DFT results

[r2SCAN] alpha-quartz SiO2 (P3221), B on Si's site next to C on O's site, charge 0, C1 symmetry, local vibrational mode: the 2nd highest of 3, shared by the defect's C and B: share of the mode's kinetic energy (on the defect's B) = 0.48, share of the mode's kinetic energy (on an O 1.36 Å from the defect's B) = 0.29, share of the mode's kinetic energy (on the defect's C) = 0.12, share of the mode's kinetic energy (on an O 1.40 Å from the defect's C) = 0.04, angle of the motion from the c axis (for the defect's B) = 27 degrees
[B3LYP-D4/C-PCM with no outer waters] [Zr(OH)5(H2O)]- in aqueous media, distorted octahedral, singlet: O-H bond length of the most positive H = 0.971 Å, zero-point energy = 219.8 kJ/mol, coordination number of Zr = 6
[RPBE//rev-vdW-DF2] adsorbed H2O + adsorbed I → adsorbed HI + adsorbed OH on Al-terminated Al3Ta(110) (remark: not checked against measurements): reaction energy (each species adsorbed separately) = 0.61 eV
[optB88-vdW//rev-vdW-DF2] tetragonal diplatinum silicide (Pt2Si) (I4/mmm), (100) slab, axes: 4.0 × 4.0 × 6.0 Å (remark: not checked against measurements): surface energy = 1.64 J/m2
[harmonic transition-state theory on RPBE//rev-vdW-DF2] the reaction C2H2* → CHC* + H* on Ru(0001): log10 of the forward rate constant in s⁻¹ (200 °C) = 6.6, log10 of the forward rate constant in s⁻¹ (300 °C) = 7.8, log10 of the forward rate constant in s⁻¹ (400 °C) = 8.7, log10 of the backward rate constant in s⁻¹ (300 °C, per site at unit coverages) = 6.9, log10 of the reaction probability per collision from the gas (300 °C) = 0.0
[HSE06] zircon-type hafnium orthosilicate, V_O, charge -1, spin 1/2, about Cs symmetry, nucleus: Si with 3 O at 1.69 Å, 2.91 Å from the atom with the most spin (remark: this charge is never the stable one; the isotropic part lacks core polarization): principal ²⁹Si hyperfine value (smallest in size) = 0.74 MHz, principal ²⁹Si hyperfine value (middle in size) = 8.12 MHz, principal ²⁹Si hyperfine value (largest in size) = -18.3 MHz
[ωB97M-V//ωB97X-D3(BJ)] gaseous W(CO)4(PH3)⁺, cation of: tetracarbonyl(phosphine)tungsten: ground-state spin multiplicity = 2
[transition-state theory on rev-vdW-DF2//r2SCAN+rVV10] bare (111) face of platinum, MoOF4 adsorbed, 1.07 nm² cell, gas at 10 Pa (remark: this method missed its lab check on desorption; its electronic state is in doubt): log10 of the equilibrium fractional coverage by the intact molecule, ignoring reactions (250 °C) = -9.0
[PBEsol] cobalt atom replacing iridium at the Σ3 [1-10](112) symmetric tilt grain boundary in IrAl of CsCl type, one solute atom per 0.88 nm² (remark: not checked against measurements): segregation energy from a substitutional site in bulk IrAl (negative if bound) (most stable site) = 0.01 eV
[r2SCAN with HSE06 band edges] zinc-blende boron arsenide, W_B (remark: spin-orbit coupling matters here, and is left out; less sure for a partly filled d or f shell): transition level above valence band (+1/0) = 0.60 eV, transition level below conduction band (+1/0) = 1.23 eV, transition level above valence band (0/-1) = 1.12 eV, transition level below conduction band (0/-1) = 0.70 eV
[PBE0-D3(BJ)] gas-phase reaction ZrCp(NEt2)3 → ZrCp(NEt2)2 + NEt2: Zr-N distance to the leaving ligand in the reactant = 2.086 Å, total Wiberg-Mayer bond order to the leaving ligand = 0.91, relaxed force constant of the bond that breaks = 248 N/m, Bader charge on the leaving ligand in the reactant = -0.61 e, electronic dissociation energy to unrelaxed fragments = 381 kJ/mol
[r2SCAN ΔSCF] amorphous indium gallium zinc oxide with an atomic ratio of In:Ga:Zn = 10:1:1, O atom (of a hydroxyl; neighbours In at 2.15 Å (which has 5 O), In at 2.17 Å (6 O), In at 2.35 Å (5 O); H at 0.986 Å; 0.99 Å from the defect) at interstitial H (charge -1; as a hydroxyl; nearest metals In at 2.4 Å, In at 2.5 Å, In at 2.6 Å, In at 2.7 Å and In at 2.9 Å) (remark: a learned potential made the glass; the structure isn't a minimum in HSE06; it may ionize in a larger cell; metals trap two of the electrons, and in HSE06 such forms are almost never as stable as charge +1; includes a lasting rearrangement of the glass; without the cell's charged background, about 0.2 eV higher per unit of positive charge): core-level O 1s binding-energy shift (relative to its element's mean in the defect-free film) = 1.56 eV